Relaxed structures from a DFT study of Al on Au's site at the 1/2⟨110⟩ 60° dislocation in Au (Fm-3m)

They can include metastable forms and reference structures, such as a clean host or a free molecule. Learned potentials proposed many of the starting structures, and made any amorphous part.

The defect in the dipole's cell (AlAu629), relaxed in PBEsol with the first 426 atoms held:
630
Lattice="43.9403 0 -0.7218 1.2405 28.2963 0.7132 0 0 8.6613" pbc="T T T"
Au 30.898 0.944 -0.379
Au 36.045 0.956 -0.277
Au 27.482 3.318 -0.309
Au 32.586 3.256 -0.284
Au 22.343 3.484 -0.265
Au 42.462 10.467 -0.264
Au 44.093 12.923 -0.321
Au 37.706 3.279 -0.156
Au 29.203 5.614 -0.243
Au 34.266 5.583 -0.192
Au 24.117 5.735 -0.234
Au 30.933 7.942 -0.177
Au 25.957 8.037 -0.189
Au 40.888 8.031 -0.162
Au 37.557 10.347 -0.157
Au 39.202 12.779 -0.186
Au 40.848 15.215 -0.201
Au 42.473 17.647 -0.219
Au 41.219 1.049 -0.068
Au 39.33 5.637 -0.109
Au 35.922 7.942 -0.146
Au 32.637 10.303 -0.128
Au 27.719 10.375 -0.126
Au 29.42 12.727 -0.066
Au 34.316 12.698 -0.105
Au 35.974 15.122 -0.09
Au 37.597 17.567 -0.061
Au 42.842 3.41 -0.025
Au 31.095 15.093 -0.016
Au 32.749 17.485 0.031
Au 39.181 20.022 -0.03
Au 34.386 19.933 0.081
Au 32.21 22.332 0.143
Au 37.485 22.38 0.122
Au 33.931 24.628 0.185
Au 3.418 10.666 0.269
Au 39.146 24.696 0.317
Au 30.442 26.945 0.264
Au 35.608 26.94 0.29
Au 1.867 8.208 0.388
Au 1.799 15.387 0.369
Au 40.818 26.998 0.543
Au 42.774 22.468 0.58
Au 0.494 5.775 0.713
Au 44.384 24.811 0.692
Au 2.457 1.239 0.805
Au 4.097 3.591 0.917
Au 33.466 0.942 1.093
Au 28.332 0.979 1.065
Au 7.662 1.351 1.085
Au 30.035 3.273 1.136
Au 35.143 3.259 1.212
Au 24.919 3.391 1.15
Au 19.751 3.582 1.217
Au 31.735 5.588 1.218
Au 26.666 5.664 1.198
Au 21.545 5.822 1.233
Au 5.761 5.899 1.224
Au 43.357 8.107 1.224
Au 40.011 10.398 1.245
Au 41.647 12.837 1.196
Au 43.294 15.285 1.17
Au 38.634 0.983 1.28
Au 9.334 3.659 1.262
Au 14.542 3.7 1.284
Au 36.798 5.597 1.295
Au 16.305 5.97 1.303
Au 33.429 7.931 1.283
Au 28.44 7.978 1.257
Au 38.409 7.977 1.301
Au 23.492 8.119 1.263
Au 18.646 8.322 1.307
Au 30.175 10.324 1.317
Au 35.1 10.313 1.308
Au 36.76 12.731 1.304
Au 38.409 15.168 1.304
Au 40.026 17.601 1.315
Au 41.597 20.023 1.274
Au 43.805 1.14 1.448
Au 40.27 3.332 1.357
Au 41.872 5.698 1.374
Au 11.007 5.981 1.366
Au 9.122 8.33 1.445
Au 13.89 8.419 1.369
Au 31.869 12.694 1.362
Au 33.537 15.089 1.395
Au 35.174 17.517 1.433
Au 10.721 10.801 1.496
Au 36.775 19.988 1.486
Au 4.005 22.616 1.545
Au 2.067 27.171 1.468
Au 5.866 10.718 1.619
Au 7.485 13.149 1.627
Au 9.132 15.587 1.625
Au 32.012 19.907 1.557
Au 7.477 20.34 1.625
Au 34.857 22.341 1.558
Au 31.326 24.63 1.641
Au 5.604 24.982 1.56
Au 7.237 27.334 1.633
Au 4.296 8.295 1.67
Au 4.246 15.476 1.737
Au 5.88 17.917 1.686
Au 2.531 20.204 1.712
Au 40.108 22.419 1.679
Au 36.535 24.66 1.654
Au 33.023 26.926 1.703
Au 0.971 10.565 1.813
Au 2.598 13.026 1.765
Au 0.98 17.745 1.847
Au 38.207 26.967 1.826
Au 41.772 24.726 1.986
Au 43.414 27.073 2.108
Au 1.488 3.501 2.22
Au 3.093 5.848 2.314
Au 5.052 1.319 2.366
Au 30.898 0.944 2.508
Au 36.045 0.956 2.61
Au 10.262 1.38 2.627
Au 27.482 3.318 2.578
Au 32.586 3.256 2.603
Au 22.343 3.484 2.622
Au 6.723 3.623 2.591
Au 29.203 5.614 2.644
Au 42.462 10.467 2.623
Au 44.093 12.923 2.566
Au 44.024 20.101 2.555
Au 37.706 3.279 2.731
Au 11.938 3.695 2.737
Au 17.148 3.66 2.698
Au 34.266 5.583 2.695
Au 24.117 5.735 2.653
Au 18.942 5.908 2.709
Au 30.933 7.942 2.711
Au 35.922 7.942 2.741
Au 25.957 8.037 2.698
Au 40.888 8.031 2.725
Au 21.054 8.219 2.725
Au 37.557 10.347 2.73
Au 39.202 12.779 2.701
Au 40.848 15.215 2.687
Au 42.473 17.647 2.668
Au 41.219 1.049 2.819
Au 39.33 5.637 2.779
Au 8.383 5.939 2.796
Au 13.651 5.997 2.784
Au 11.514 8.386 2.846
Au 16.263 8.397 2.781
Au 32.637 10.303 2.759
Au 27.719 10.375 2.761
Au 29.42 12.727 2.821
Au 34.316 12.698 2.782
Au 35.974 15.122 2.797
Au 37.597 17.567 2.826
Au 42.842 3.41 2.863
Au 13.146 10.839 2.897
Au 31.095 15.093 2.871
Au 32.749 17.485 2.918
Au 39.181 20.022 2.857
Au 1.439 22.538 2.922
Au 3.031 24.902 2.941
Au 6.713 8.3 2.967
Au 8.297 10.752 2.992
Au 9.92 13.196 3.019
Au 34.386 19.933 2.969
Au 32.21 22.332 3.03
Au 37.485 22.38 3.009
Au 6.548 22.679 3.028
Au 4.653 27.264 2.984
Au 5.044 13.1 3.134
Au 6.69 15.538 3.118
Au 8.333 17.971 3.086
Au 4.998 20.283 3.091
Au 33.931 24.628 3.072
Au 8.168 25.039 3.072
Au 3.418 10.666 3.156
Au 3.428 17.845 3.199
Au 39.146 24.696 3.204
Au 30.442 26.945 3.151
Au 35.608 26.94 3.177
Au 9.827 27.364 3.191
Au 1.867 8.208 3.275
Au 1.799 15.387 3.256
Au 40.818 26.998 3.43
Au 42.774 22.468 3.467
Au 0.494 5.775 3.6
Au 44.384 24.811 3.579
Au 2.457 1.239 3.692
Au 4.097 3.591 3.804
Au 33.466 0.942 3.98
Au 28.332 0.979 3.952
Au 7.662 1.351 3.972
Au 30.035 3.273 4.023
Au 24.919 3.391 4.037
Au 35.143 3.259 4.099
Au 19.751 3.582 4.104
Au 9.334 3.659 4.149
Au 31.735 5.588 4.105
Au 26.666 5.664 4.085
Au 21.545 5.822 4.12
Au 5.761 5.899 4.111
Au 28.44 7.978 4.144
Au 43.357 8.107 4.111
Au 40.011 10.398 4.132
Au 41.647 12.837 4.083
Au 43.294 15.285 4.057
Au 38.634 0.983 4.167
Au 40.27 3.332 4.244
Au 14.542 3.7 4.171
Au 36.798 5.597 4.182
Au 16.305 5.97 4.191
Au 33.429 7.931 4.17
Au 38.409 7.977 4.188
Au 23.492 8.119 4.15
Au 18.646 8.322 4.194
Au 30.175 10.324 4.204
Au 35.1 10.313 4.195
Au 31.869 12.694 4.249
Au 36.76 12.731 4.191
Au 38.409 15.168 4.191
Au 40.026 17.601 4.202
Au 41.597 20.023 4.161
Au 43.805 1.14 4.335
Au 41.872 5.698 4.261
Au 11.007 5.981 4.253
Au 9.122 8.33 4.332
Au 13.89 8.419 4.257
Au 33.537 15.089 4.282
Au 35.174 17.517 4.32
Au 10.721 10.801 4.383
Au 32.012 19.907 4.444
Au 36.775 19.988 4.373
Au 34.857 22.341 4.445
Au 4.005 22.616 4.433
Au 5.604 24.982 4.447
Au 2.067 27.171 4.355
Au 5.866 10.718 4.506
Au 7.485 13.149 4.514
Au 9.132 15.587 4.512
Au 7.477 20.34 4.512
Au 31.326 24.63 4.528
Au 36.535 24.66 4.541
Au 7.237 27.334 4.52
Au 4.296 8.295 4.557
Au 4.246 15.476 4.624
Au 5.88 17.917 4.573
Au 2.531 20.204 4.599
Au 40.108 22.419 4.566
Au 33.023 26.926 4.59
Au 0.971 10.565 4.7
Au 2.598 13.026 4.652
Au 0.98 17.745 4.734
Au 38.207 26.968 4.713
Au 41.772 24.726 4.873
Au 43.414 27.073 4.996
Au 1.488 3.501 5.107
Au 3.093 5.848 5.201
Au 5.052 1.319 5.253
Au 30.898 0.944 5.395
Au 44.024 20.101 5.442
Au 36.045 0.956 5.497
Au 10.262 1.38 5.514
Au 27.482 3.318 5.465
Au 32.586 3.256 5.49
Au 22.343 3.484 5.51
Au 6.723 3.623 5.478
Au 29.203 5.614 5.531
Au 24.117 5.735 5.54
Au 42.462 10.467 5.51
Au 44.093 12.923 5.453
Au 37.706 3.279 5.618
Au 11.938 3.695 5.624
Au 17.148 3.66 5.586
Au 34.266 5.583 5.582
Au 18.942 5.908 5.596
Au 30.933 7.942 5.598
Au 35.922 7.942 5.628
Au 25.957 8.037 5.586
Au 40.888 8.031 5.612
Au 21.054 8.219 5.612
Au 32.637 10.303 5.647
Au 37.557 10.347 5.617
Au 27.719 10.375 5.648
Au 39.202 12.779 5.588
Au 40.848 15.215 5.574
Au 42.473 17.647 5.555
Au 41.219 1.049 5.706
Au 39.33 5.637 5.666
Au 8.383 5.94 5.683
Au 13.651 5.997 5.671
Au 11.514 8.386 5.733
Au 16.263 8.397 5.668
Au 29.42 12.727 5.709
Au 34.316 12.698 5.669
Au 35.974 15.122 5.685
Au 37.597 17.567 5.713
Au 39.181 20.022 5.744
Au 42.842 3.41 5.75
Au 13.145 10.839 5.784
Au 31.095 15.093 5.758
Au 32.749 17.485 5.805
Au 1.439 22.538 5.809
Au 3.031 24.902 5.828
Au 6.713 8.3 5.855
Au 8.297 10.752 5.879
Au 9.92 13.196 5.906
Au 34.386 19.933 5.856
Au 32.21 22.332 5.917
Au 37.485 22.38 5.896
Au 6.548 22.679 5.916
Au 4.653 27.264 5.871
Au 3.418 10.666 6.043
Au 5.044 13.1 6.021
Au 6.69 15.538 6.005
Au 8.333 17.971 5.973
Au 4.998 20.283 5.978
Au 33.931 24.628 5.959
Au 8.168 25.039 5.959
Au 30.442 26.945 6.038
Au 1.799 15.387 6.143
Au 3.428 17.845 6.086
Au 39.146 24.696 6.091
Au 35.608 26.94 6.064
Au 9.827 27.364 6.078
Au 1.867 8.208 6.162
Au 40.818 26.998 6.317
Au 42.774 22.468 6.354
Au 0.494 5.775 6.487
Au 44.384 24.811 6.466
Au 2.457 1.239 6.579
Au 4.097 3.591 6.692
Au 28.332 0.979 6.839
Au 33.466 0.942 6.867
Au 7.662 1.351 6.859
Au 30.035 3.273 6.91
Au 24.919 3.391 6.925
Au 43.294 15.285 6.944
Au 35.143 3.259 6.987
Au 19.751 3.582 6.991
Au 9.334 3.659 7.037
Au 31.735 5.588 6.992
Au 26.666 5.664 6.973
Au 21.545 5.822 7.007
Au 5.761 5.899 6.998
Au 28.44 7.978 7.031
Au 23.492 8.119 7.038
Au 43.357 8.107 6.999
Au 40.011 10.398 7.019
Au 41.647 12.837 6.971
Au 41.597 20.023 7.048
Au 38.634 0.983 7.053
Au 40.27 3.332 7.131
Au 14.542 3.7 7.058
Au 36.798 5.597 7.069
Au 41.872 5.698 7.149
Au 11.007 5.981 7.14
Au 16.305 5.97 7.078
Au 33.429 7.931 7.057
Au 38.409 7.977 7.075
Au 18.646 8.322 7.081
Au 13.89 8.419 7.144
Au 30.175 10.324 7.091
Au 35.1 10.313 7.083
Au 31.869 12.694 7.136
Au 36.76 12.731 7.079
Au 38.409 15.168 7.079
Au 40.026 17.601 7.09
Au 43.805 1.14 7.223
Au 9.122 8.33 7.219
Au 33.537 15.089 7.17
Au 35.174 17.517 7.208
Au 2.067 27.171 7.242
Au 10.721 10.801 7.27
Au 32.012 19.907 7.332
Au 36.775 19.988 7.26
Au 34.857 22.341 7.333
Au 4.005 22.616 7.32
Au 5.604 24.982 7.334
Au 4.296 8.295 7.444
Au 5.866 10.718 7.393
Au 7.485 13.149 7.402
Au 9.132 15.587 7.399
Au 7.477 20.34 7.399
Au 31.326 24.63 7.415
Au 36.535 24.66 7.429
Au 7.237 27.334 7.407
Au 2.598 13.026 7.539
Au 4.246 15.476 7.511
Au 5.88 17.917 7.461
Au 2.531 20.204 7.486
Au 40.108 22.419 7.454
Au 33.023 26.926 7.478
Au 0.971 10.565 7.586
Au 0.98 17.745 7.621
Au 38.207 26.967 7.601
Au 41.772 24.726 7.76
Au 43.414 27.073 7.883
Au 1.488 3.502 7.994
Au 5.052 1.319 8.14
Au 3.093 5.848 8.088
Au 44.024 20.101 8.33
Au 10.262 1.38 8.401
Au 6.723 3.623 8.365
Au 11.938 3.695 8.511
Au 17.148 3.66 8.472
Au 18.942 5.908 8.483
Au 21.054 8.219 8.499
Au 8.383 5.939 8.569
Au 13.651 5.997 8.558
Au 11.514 8.386 8.62
Au 16.263 8.397 8.555
Au 6.713 8.3 8.741
Au 13.146 10.839 8.671
Au 1.439 22.538 8.695
Au 3.031 24.902 8.715
Au 8.297 10.752 8.766
Au 9.92 13.196 8.793
Au 6.548 22.679 8.802
Au 8.168 25.039 8.846
Au 4.653 27.264 8.757
Au 5.044 13.1 8.908
Au 6.69 15.538 8.892
Au 8.333 17.971 8.86
Au 4.998 20.283 8.865
Au 3.428 17.845 8.973
Au 9.827 27.364 8.965
Au 25.763 1.049 -0.358
Au 20.597 1.246 -0.286
Au 24.54 12.892 -0.036
Au 26.215 15.231 0.034
Au 21.35 15.46 0.075
Au 27.897 17.573 0.098
Au 23.064 17.775 0.143
Au 29.633 19.94 0.147
Au 24.822 20.126 0.203
Al 19.929 20.299 0.225
Au 26.924 22.434 0.219
Au 28.719 24.678 0.23
Au 21.745 22.597 0.273
Au 23.526 24.861 0.303
Au 18.401 25.005 0.347
Au 25.273 27.1 0.325
Au 20.108 27.292 0.399
Au 23.182 1.143 1.117
Au 18.012 1.334 1.194
Au 12.849 1.399 1.218
Au 25.275 10.453 1.323
Au 20.419 10.67 1.357
Au 15.574 10.832 1.417
Au 26.976 12.796 1.392
Au 22.108 13.009 1.426
Au 12.357 13.235 1.533
Au 17.242 13.201 1.471
Au 28.652 15.142 1.455
Au 23.784 15.338 1.502
Au 18.92 15.561 1.531
Au 30.321 17.503 1.511
Au 14.024 15.635 1.564
Au 25.477 17.679 1.571
Au 20.608 17.944 1.578
Au 10.791 18.009 1.619
Au 15.721 18.013 1.606
Au 27.241 20.022 1.62
Au 22.347 20.225 1.642
Au 12.462 20.394 1.639
Au 17.497 20.357 1.634
Au 29.557 22.365 1.626
Au 9.082 22.723 1.625
Au 24.319 22.519 1.691
Au 19.234 22.634 1.702
Au 14.145 22.737 1.706
Au 26.116 24.76 1.711
Au 10.733 25.063 1.705
Au 27.857 27.005 1.734
Au 20.951 24.947 1.776
Au 15.845 25.058 1.789
Au 22.686 27.2 1.808
Au 12.408 27.38 1.825
Au 17.543 27.351 1.862
Au 25.762 1.049 2.529
Au 20.597 1.246 2.601
Au 15.43 1.387 2.661
Au 22.842 10.556 2.779
Au 17.998 10.772 2.828
Au 24.54 12.892 2.852
Au 19.679 13.12 2.888
Au 14.798 13.237 2.943
Au 26.215 15.231 2.922
Au 21.352 15.466 2.957
Au 11.576 15.625 3.033
Au 16.471 15.606 2.99
Au 27.897 17.573 2.987
Au 23.044 17.796 3.028
Au 29.634 19.939 3.032
Au 13.254 18.025 3.051
Au 18.165 17.953 3.057
Au 24.823 20.126 3.087
Au 19.928 20.296 3.086
Au 9.964 20.378 3.068
Au 14.967 20.388 3.093
Au 26.922 22.432 3.104
Au 11.614 22.74 3.113
Au 28.719 24.678 3.117
Au 21.771 22.614 3.171
Au 16.688 22.711 3.159
Au 23.532 24.863 3.191
Au 18.397 25.01 3.234
Au 13.292 25.067 3.204
Au 25.273 27.1 3.213
Au 20.108 27.292 3.285
Au 14.977 27.382 3.302
Au 23.183 1.143 4.004
Au 18.011 1.333 4.082
Au 12.849 1.4 4.105
Au 25.274 10.453 4.211
Au 20.419 10.671 4.244
Au 15.573 10.83 4.304
Au 26.977 12.796 4.279
Au 22.109 13.005 4.312
Au 28.653 15.142 4.342
Au 12.357 13.235 4.421
Au 17.24 13.195 4.359
Au 23.782 15.345 4.386
Au 18.92 15.539 4.42
Au 30.322 17.504 4.398
Au 14.024 15.635 4.452
Au 25.47 17.681 4.455
Au 20.616 17.893 4.489
Au 10.792 18.009 4.505
Au 15.71 18.01 4.495
Au 27.245 20.022 4.508
Au 12.458 20.394 4.525
Au 17.456 20.355 4.549
Au 29.555 22.364 4.513
Au 9.081 22.722 4.512
Au 22.386 20.222 4.553
Au 24.336 22.518 4.581
Au 14.153 22.736 4.589
Au 19.219 22.664 4.613
Au 26.119 24.762 4.598
Au 10.733 25.063 4.592
Au 27.859 27.006 4.621
Au 20.95 24.954 4.665
Au 15.849 25.052 4.674
Au 22.686 27.201 4.696
Au 12.408 27.381 4.712
Au 17.541 27.354 4.75
Au 25.762 1.049 5.416
Au 20.596 1.245 5.488
Au 15.43 1.387 5.55
Au 22.843 10.555 5.668
Au 17.998 10.77 5.715
Au 24.539 12.894 5.737
Au 19.678 13.114 5.779
Au 14.798 13.237 5.83
Au 26.215 15.232 5.808
Au 21.353 15.455 5.848
Au 11.576 15.626 5.92
Au 16.471 15.606 5.879
Au 27.897 17.573 5.871
Au 23.046 17.794 5.923
Au 13.254 18.025 5.941
Au 18.168 17.952 5.928
Au 29.635 19.94 5.922
Au 24.823 20.125 5.982
Au 19.93 20.299 6.032
Au 9.964 20.378 5.957
Au 14.963 20.388 5.985
Au 26.924 22.433 5.995
Au 21.773 22.613 6.039
Au 11.615 22.74 5.997
Au 28.72 24.677 6.005
Au 16.687 22.711 6.056
Au 23.531 24.864 6.079
Au 18.399 24.999 6.128
Au 13.293 25.067 6.09
Au 25.272 27.1 6.1
Au 20.106 27.289 6.174
Au 14.977 27.383 6.187
Au 23.181 1.142 6.892
Au 18.011 1.333 6.969
Au 12.849 1.399 6.992
Au 25.275 10.454 7.097
Au 20.419 10.669 7.131
Au 15.573 10.831 7.191
Au 26.976 12.797 7.166
Au 22.108 13.007 7.2
Au 17.241 13.199 7.247
Au 28.653 15.143 7.229
Au 12.357 13.236 7.308
Au 23.783 15.338 7.271
Au 14.025 15.637 7.339
Au 18.918 15.553 7.31
Au 30.321 17.504 7.285
Au 25.477 17.678 7.339
Au 20.613 17.916 7.391
Au 10.79 18.01 7.393
Au 15.722 18.013 7.384
Au 27.242 20.022 7.395
Au 12.463 20.394 7.413
Au 29.557 22.364 7.4
Au 9.082 22.723 7.399
Au 22.346 20.225 7.47
Au 17.484 20.356 7.454
Au 24.32 22.52 7.47
Au 19.236 22.613 7.53
Au 14.146 22.737 7.474
Au 26.117 24.761 7.486
Au 10.733 25.063 7.478
Au 27.858 27.006 7.508
Au 20.948 24.943 7.551
Au 15.844 25.058 7.558
Au 22.683 27.199 7.583
Au 17.543 27.349 7.636
Au 12.408 27.381 7.599
Au 15.43 1.385 8.436
Au 22.843 10.557 8.554
Au 17.998 10.771 8.602
Au 19.677 13.116 8.665
Au 14.798 13.237 8.717
Au 11.576 15.625 8.807
Au 16.474 15.613 8.766
Au 13.254 18.024 8.826
Au 18.187 17.989 8.825
Au 9.966 20.379 8.843
Au 14.966 20.387 8.872
Au 11.615 22.74 8.885
Au 16.665 22.728 8.94
Au 13.292 25.068 8.978
Au 14.977 27.382 9.075

The defect in the perfect supercell (AlAu242), relaxed in PBEsol with the first 39 atoms held:
243
Lattice="22.5026 0 1.4436 12.5015 21.2157 1.4436 0 0 8.6613" pbc="T T T"
Au 7.501 7.072 1.444
Au 9.168 9.429 1.444
Au 8.334 4.715 2.887
Au 10.001 7.072 2.887
Au 6.667 9.429 2.887
Au 11.668 9.429 2.887
Au 18.336 11.787 2.887
Au 23.336 11.787 2.887
Au 20.002 14.144 2.887
Au 21.669 16.501 2.887
Au 7.501 7.072 4.331
Au 9.168 9.429 4.331
Au 20.836 11.787 4.331
Au 25.836 11.787 4.331
Au 22.503 14.144 4.331
Au 8.334 4.715 5.774
Au 10.001 7.072 5.774
Au 6.667 9.429 5.774
Au 11.668 9.429 5.774
Au 18.336 11.787 5.774
Au 23.336 11.787 5.774
Au 20.002 14.144 5.774
Au 21.669 16.501 5.774
Au 7.501 7.072 7.218
Au 9.168 9.429 7.218
Au 20.836 11.787 7.218
Au 25.836 11.787 7.218
Au 22.503 14.144 7.218
Au 8.334 4.715 8.661
Au 10.001 7.072 8.661
Au 6.667 9.429 8.661
Au 11.668 9.429 8.661
Au 18.336 11.787 8.661
Au 23.336 11.787 8.661
Au 20.002 14.144 8.661
Au 21.669 16.501 8.661
Au 20.836 11.787 10.105
Au 25.836 11.787 10.105
Au 22.503 14.144 10.105
Au 2.491 -0.001 1.444
Au 7.501 0 1.442
Au 12.507 0 1.446
Au 17.543 0.001 1.428
Au 19.184 2.317 1.423
Au 4.164 2.355 1.443
Au 9.165 2.358 1.445
Au 14.167 2.355 1.447
Au 5.832 4.713 1.444
Au 10.835 4.714 1.444
Au 15.836 4.716 1.447
Au 12.503 7.071 1.444
Au 17.505 7.067 1.444
Au 14.169 9.428 1.444
Au 10.834 11.787 1.444
Au 15.835 11.787 1.443
Au 12.498 14.149 1.445
Au 14.167 16.5 1.449
Au 5.003 0 2.888
Au 10.001 0.001 2.887
Au 15.012 0.002 2.888
Au 20.006 -0.001 2.855
Au 1.671 2.353 2.888
Au 6.663 2.357 2.888
Au 11.667 2.356 2.89
Au 16.677 2.352 2.883
Au 21.675 2.365 2.898
Au 3.332 4.713 2.888
Au 13.336 4.712 2.889
Au 18.338 4.705 2.885
Au 23.337 4.715 2.887
Au 5 7.071 2.887
Au 15.003 7.072 2.889
Au 20.002 7.07 2.885
Au 25.003 7.072 2.887
Au 16.67 9.428 2.886
Au 21.669 9.429 2.887
Au 26.67 9.431 2.887
Au 8.335 11.788 2.888
Au 13.334 11.787 2.886
Au 28.338 11.789 2.887
Au 10.002 14.146 2.887
Au 15.001 14.145 2.889
Au 25.005 14.146 2.887
Au 30.006 14.148 2.887
Au 11.665 16.51 2.889
Au 16.668 16.504 2.889
Au 26.674 16.506 2.887
Au 31.673 16.511 2.888
Au 13.328 18.864 2.885
Au 18.336 18.86 2.889
Au 23.339 18.86 2.887
Au 28.349 18.864 2.887
Au 33.323 18.896 2.873
Au 2.491 -0.002 4.333
Au 7.502 0 4.333
Au 12.5 0.001 4.332
Au 17.514 0.001 4.333
Au 22.492 -0.001 4.334
Au 19.172 2.349 4.331
Au 4.162 2.355 4.334
Au 9.164 2.357 4.332
Au 14.174 2.354 4.332
Au 5.832 4.713 4.332
Au 10.835 4.713 4.331
Au 15.84 4.709 4.331
Au 20.831 4.719 4.33
Au 12.502 7.07 4.331
Au 17.502 7.071 4.332
Au 22.502 7.071 4.331
Au 14.168 9.43 4.331
Au 19.169 9.427 4.331
Au 24.169 9.429 4.331
Au 10.835 11.789 4.331
Au 15.836 11.785 4.331
Au 12.501 14.144 4.332
Au 17.501 14.145 4.331
Au 27.503 14.145 4.331
Au 14.164 16.507 4.333
Au 19.169 16.503 4.331
Au 24.171 16.503 4.331
Au 29.171 16.501 4.332
Au 30.832 18.849 4.346
Au 15.83 18.862 4.333
Au 20.839 18.86 4.331
Au 25.841 18.862 4.33
Au 4.996 0 5.775
Au 10.001 0 5.777
Au 15.011 0.001 5.777
Au 20 0 5.813
Au 1.655 2.352 5.778
Au 6.665 2.357 5.776
Au 11.667 2.356 5.774
Au 16.676 2.352 5.781
Au 21.675 2.366 5.765
Au 3.329 4.711 5.776
Au 13.336 4.712 5.774
Au 18.338 4.705 5.776
Au 23.335 4.715 5.775
Au 4.999 7.07 5.775
Au 15.002 7.071 5.774
Au 20.002 7.069 5.777
Au 25.003 7.072 5.775
Au 16.669 9.428 5.776
Au 21.669 9.428 5.775
Au 26.67 9.429 5.775
Au 8.335 11.787 5.775
Au 13.334 11.787 5.777
Au 28.337 11.787 5.775
Au 10.002 14.146 5.778
Au 15 14.144 5.774
Au 25.003 14.146 5.775
Au 30.005 14.145 5.776
Au 11.666 16.511 5.781
Au 16.667 16.503 5.775
Au 26.672 16.503 5.775
Au 31.675 16.497 5.778
Au 13.327 18.863 5.783
Au 18.337 18.86 5.774
Au 23.341 18.86 5.775
Au 28.333 18.863 5.777
Au 33.335 18.866 5.78
Au 2.489 0 7.218
Au 7.498 0 7.22
Au 12.508 -0.001 7.219
Au 17.539 0.002 7.242
Au 22.463 -0.001 7.239
Au 19.183 2.32 7.238
Au 4.162 2.356 7.219
Au 9.167 2.357 7.218
Au 14.166 2.355 7.217
Au 5.832 4.713 7.218
Au 10.835 4.714 7.218
Au 15.837 4.715 7.216
Au 20.833 4.704 7.221
Au 12.502 7.071 7.218
Au 17.505 7.067 7.219
Au 22.501 7.068 7.22
Au 14.169 9.428 7.219
Au 19.169 9.428 7.218
Au 24.168 9.427 7.218
Au 10.835 11.787 7.219
Au 15.834 11.787 7.219
Au 12.499 14.148 7.22
Au 17.5 14.145 7.218
Au 27.503 14.144 7.219
Au 14.168 16.5 7.218
Au 19.168 16.502 7.218
Au 24.171 16.503 7.218
Au 29.17 16.501 7.221
Au 15.837 18.86 7.217
Au 20.838 18.859 7.217
Au 25.839 18.862 7.221
Au 30.832 18.851 7.213
Au 4.994 0.001 8.662
Au 10.005 0 8.661
Au 15.014 0 8.665
Al 20.003 0 8.664
Au 21.642 2.317 8.662
Au 1.657 2.351 8.66
Au 6.666 2.357 8.662
Au 11.667 2.357 8.663
Au 16.656 2.366 8.663
Au 3.33 4.71 8.661
Au 13.336 4.713 8.662
Au 18.34 4.702 8.662
Au 23.33 4.705 8.662
Au 5 7.07 8.662
Au 15.004 7.071 8.662
Au 20.003 7.069 8.662
Au 25.003 7.071 8.662
Au 16.671 9.427 8.662
Au 21.669 9.428 8.662
Au 26.67 9.431 8.662
Au 8.335 11.787 8.662
Au 13.334 11.788 8.663
Au 28.338 11.789 8.662
Au 10.001 14.146 8.663
Au 15 14.145 8.663
Au 25.004 14.147 8.662
Au 30.005 14.148 8.664
Au 11.664 16.513 8.664
Au 16.667 16.503 8.663
Au 26.674 16.506 8.663
Au 31.672 16.512 8.668
Au 13.348 18.849 8.665
Au 18.337 18.86 8.662
Au 23.338 18.859 8.662
Au 28.346 18.865 8.666
Au 33.323 18.898 8.687
Au 20.834 4.703 10.102
Au 22.501 7.067 10.104
Au 19.169 9.429 10.105
Au 24.168 9.428 10.105
Au 17.501 14.145 10.105
Au 27.504 14.146 10.105
Au 19.168 16.502 10.105
Au 24.171 16.503 10.105
Au 29.177 16.51 10.107
Au 15.838 18.861 10.109
Au 20.837 18.859 10.105
Au 25.841 18.861 10.106
Au 30.865 18.898 10.109
Au 34.967 21.213 11.53
